Computed values

- a-Al2O3 with a surface OH coverage of 7.2 per nm², reaction O-H* + AlMe3 → O-AlMe2* + CH4 (AlMe3 = trimethylaluminium), 1.11 nm² supercell, gas pressure 10 Pa: transition-state theory on r2SCAN+rVV10 (remark: this method missed its lab check on sticking probabilities; a lower path may exist; includes a surface proton's move; one patch of a glass that a learned potential made; the slab has a lower form) Arrhenius activation energy of the reaction from the adsorbed state (250 °C) 0.25 eV, log10 of the prefactor of the reaction from the adsorbed state in s⁻¹ (250 °C) 12.8, log10 of the rate constant of the reaction from the adsorbed state in s⁻¹ (250 °C) 10.4
- pristine W(110), reaction [C4H11O3Si]* + Mo(CO)6 → [C4H11O3Si]Mo(CO)5* + CO at a full inhibitor layer of butyltrihydroxysilane (bound by Si(nBu)(OH)3 → SiC4H11O3* + ½ H2; 5.4 per nm²), 1.48 nm² supercell, gas pressure 10 Pa: transition-state theory on r2SCAN+rVV10 (remark: not checked against measurements; from a constrained structure, not a true saddle; with estimated vibrations) Arrhenius activation energy of the reaction from the adsorbed state (250 °C) 4.30 eV, log10 of the prefactor of the reaction from the adsorbed state in s⁻¹ (250 °C) 10.0, log10 of the rate constant of the reaction from the adsorbed state in s⁻¹ (250 °C) -31.5, log10 of the reaction probability per collision (250 °C) -44.9
- amorphous Si3N4 with 4.3 NH2 and 4.3 NH per nm², carrying the product of Ru(dmbd)(CO)3 → Ru(dmbd)(CO)2* + CO, reaction Ru(dmbd)(CO)2* + H2 → Ru(dmbd)(CO)2(H2) (which leaves the surface), 1.16 nm² supercell, gas pressure 10 Pa: transition-state theory on optB88-vdW//r2SCAN+rVV10 (remark: not checked against measurements; its edge-sharing tetrahedra may be unusually reactive; one patch of a glass that a learned potential made; the slab has a lower form) Arrhenius activation energy of the reaction from the adsorbed state (250 °C) 1.06 eV, log10 of the rate constant of the reaction from the adsorbed state in s⁻¹ (250 °C) 2.9, log10 of the reverse rate constant in s⁻¹ (250 °C) 9.4, Arrhenius activation energy of desorption of the gaseous product (250 °C) 0.67 eV, log10 of the rate constant of desorption of the gaseous product in s⁻¹ (250 °C) 11.2, log10 of the reaction probability per collision (250 °C) -10.1
- amorphous SiO2 with 4.1 OH per nm², reaction O-H* + Ru(EtCp)2 → O-Ru(EtCp)* + EtCpH (Ru(EtCp)2 = bis(ethylcyclopentadienyl)ruthenium) at a full inhibitor layer of trimethoxy(propyl)silane (bound by Si(nPr)(OMe)3 + H* → SiC5H13O2* + CH4O; 2.8 per nm²), less one molecule per cell,, 1.45 nm² cell, gas at 10 Pa: transition-state theory on r2SCAN+rVV10 (remark: not checked against measurements; one patch of a glass that a learned potential made; the slab has a lower form; with estimated vibrations) Arrhenius activation energy of the reaction from the adsorbed state (250 °C) 2.37 eV, log10 of the prefactor of the reaction from the adsorbed state in s⁻¹ (250 °C) 11.1, log10 of the rate constant of the reaction from the adsorbed state in s⁻¹ (250 °C) -11.8, log10 of the reverse rate constant in s⁻¹ (250 °C) 5.0, Arrhenius activation energy of desorption of the gaseous product (250 °C) 1.30 eV, log10 of the prefactor of desorption of the gaseous product in s⁻¹ (250 °C) 17.7
- bare NiSi(010) surface, indexed in Pnma with b as the shortest axis, reaction HfCl4 → HfCl3* + Cl* at a full inhibitor layer of aniline (bound by aniline → C6H6N* + H*; 2.7 per nm²), less one molecule per cell,, 1.13 nm² supercell, gas pressure 10 Pa: transition-state theory on r2SCAN+rVV10 (remark: not checked against measurements; other bonds change too; the slab has a lower form; with estimated vibrations) Arrhenius activation energy of the reaction from the adsorbed state (250 °C) 0.23 eV, log10 of the prefactor of the reaction from the adsorbed state in s⁻¹ (250 °C) 13.1, log10 of the rate constant of the reaction from the adsorbed state in s⁻¹ (250 °C) 10.9, log10 of the reverse rate constant in s⁻¹ (250 °C) 12.1, log10 of the forward rate per site in s⁻¹, ignoring the reverse reaction (250 °C) 4.1
- pristine Mo(110), reaction [C4H9S]* + MoCp2H2 → H* + [C4H9S]MoH(C5H5)2* (MoCp2H2 = bis(cyclopentadienyl)dihydridomolybdenum) at a full inhibitor layer of butanethiol (bound by BuSH → C4H9S* + ½ H2; 5.9 per nm²), less one molecule per cell,, 1.54 nm² supercell, gas pressure 10 Pa: transition-state theory on rev-vdW-DF2//r2SCAN+rVV10 (remark: not checked against measurements; from a constrained structure, not a true saddle; the top may be a constrained point on the way into the layer; with estimated vibrations) Arrhenius activation energy of the reaction from the adsorbed state (250 °C) 1.11 eV, log10 of the rate constant of the reaction from the adsorbed state in s⁻¹ (250 °C) 1.3, log10 of the reverse rate constant in s⁻¹ (250 °C) 4.1, log10 of the forward rate per site in s⁻¹, ignoring the reverse reaction (250 °C) -8.0
- Si(100)-(2×1):H with one H per dimer atom, reaction Ru(chd)(CO)3 → Ru(chd)(CO)2* + CO (Ru(chd)(CO)3 = tricarbonyl(1,3-cyclohexadiene)ruthenium), 1.18 nm² supercell, gas pressure 10 Pa: transition-state theory on r2SCAN+rVV10 (remark: this method missed its lab check on sticking probabilities) Arrhenius activation energy of the reaction from the adsorbed state (250 °C) 1.50 eV, log10 of the prefactor of the reaction from the adsorbed state in s⁻¹ (250 °C) 13.7, log10 of the rate constant of the reaction from the adsorbed state in s⁻¹ (250 °C) -0.8, log10 of the reverse rate constant in s⁻¹ (250 °C) 4.8, log10 of the reaction probability per collision (250 °C) -15.0
- bare TiN(100), reaction Ru(EtCp)2 → C14H17Ru* + H* (by C-H scission, on the surface's metal atoms; Ru(EtCp)2 = bis(ethylcyclopentadienyl)ruthenium), 1.16 nm² cell, gas at 10 Pa: transition-state theory on rev-vdW-DF2//r2SCAN+rVV10 (remark: this method missed its lab check on sticking probabilities; crowded by its periodic images; its electronic state is in doubt) Arrhenius activation energy of the reaction from the adsorbed state (250 °C) 1.18 eV, log10 of the rate constant of the reaction from the adsorbed state in s⁻¹ (250 °C) 1.8